First-principles data

Ge2 Ir1 La1, (001) thin film, thickness ≈ 9 Å, Ni substituted for the outermost Ir by PBEsol → work function φ 3.9 eV
Ag1 Au2 Nb1 (space group #123), (110)-oriented surface, 6.1 Å thick film by LDA → work function φ 4.8 eV
Ca2 Ni2 Zn1 (space group #71), (100)-oriented surface, 6.1 Å thick film by rev-vdW-DF2 → work function φ 3.5 eV
Ag5 Ba6 Pd1 (space group #65), (100)-oriented surface, 8.4 Å thick film by HSE06 → work function φ 2.3 eV
Ba1 Cu1 Ge3 (space group #107), (100)-oriented surface, 4.5 Å thick film by PBEsol+SOC → work function φ 3.6 eV
Cu2 Ge3 Sr3 (space group #63), (001)-oriented surface, 7.9 Å thick film by WC → work function φ 3.6 eV
Au2 Bi2 Ge1 (space group #2), (010)-oriented surface, 12.0 Å thick film by PBEsol → work function φ 4.1 eV
Rh3Si (space group I4/mcm), (101) surface, 4.3 Å film by r2SCAN → work function φ 4.9 eV
As1 B3 N2 (space group #119), (100)-oriented surface, 4.2 Å thick film by HLE16 (remark: doubtful) → work function φ 6.0 eV
Ga3 Ir2 Ni1 Ti3 (space group #189), (10-10)-oriented surface, 12.3 Å thick film by HSE06 → work function φ 4.2 eV
Bi1 C2 Ge1 Hf4 (space group #187), (11-20)-oriented surface, 8.3 Å thick film by r2SCAN+SOC → work function φ 3.8 eV
Fe2 Mn1 Ni3 (space group #129), (101)-oriented surface, 9.9 Å thick film by r2SCAN → work function φ 4.3 eV
Ca4 Pt3 (space group #166), (10-11)-oriented surface, 8.3 Å thick film by HSE06 → work function φ 2.4 eV
Ni1 Ti2 (space group #139), (100)-oriented surface, 13.4 Å thick film by HSE06 → work function φ 3.5 eV
Bi2 Fe1 (space group #140), (101)-oriented surface, 10.9 Å thick film by PBEsol → work function φ 4.0 eV
Cs1 F2 (space group #139), (001)-oriented surface, 10.7 Å thick film by r2SCAN+SOC → work function φ 7.2 eV
C2 N2 Nb3 Zr1 (space group #123), (110)-oriented surface, 8.9 Å thick film by r2SCAN → work function φ 3.0 eV
WAs (space group I41md), (110) surface, 3.5 Å film by PBEsol → work function φ 4.5 eV
La5YIn6 (space group Immm), (010) surface, 7.7 Å film by MS-PBEl → work function φ 3.5 eV
Cu1 Hf1 Pd1 Ti1 (space group #99), (110)-oriented surface, 6.8 Å thick film by r2SCAN → work function φ 4.3 eV
Ag2 In5 Sr1 (space group #71), (010)-oriented surface, 12.2 Å thick film by PBEsol → work function φ 4.0 eV
uranium antimonide (USb) (space group #221), (110)-oriented surface, 7.8 Å thick film by PBEsol+SOC → work function φ 3.8 eV
Fe1 Pt2 (space group #189), (10-10)-oriented surface, 19.1 Å thick film by HSE06 → work function φ 4.9 eV
Sc5Ir4In (space group P4/mmm), (110) surface, 8.8 Å film by vdW-DF-cx → work function φ 3.4 eV
ZrTiSe2Te2, Ta substituting for Zr in a sheet, 1 in 12 by PBEsol → work function φ 4.8 eV
RhPd2Cu5 (space group I4/mmm), (100) surface, 5.7 Å film by PBEsol → work function φ 5.0 eV
Co1 Ir1 La1 O6 (space group #149), (11-20)-oriented surface, 7.6 Å thick film by r2SCAN (remark: doubtful: the run may have ended in a false, metastable or unconverged electronic or spin state) → work function φ 5.8 eV
Ir1 Si1 Ta1 (space group #62), (001)-oriented surface, 7.3 Å thick film by HSE12s → work function φ 4.7 eV
Al1 Pt5 (space group #12), (100)-oriented surface, 22.9 Å thick film by PBEsol → work function φ 5.4 eV
Nb1 Rh1 (space group #11), (010)-oriented surface, 9.1 Å thick film by GAM → work function φ 4.3 eV
Ca4La2As3O2 (space group I4/mmm), (101) surface, 13.3 Å film by HSE12s → work function φ 2.3 eV
Ag1 Al4 Co2 Ir1 (space group #166), (11-20)-oriented surface, 10.4 Å thick film by PBEsol → work function φ 4.9 eV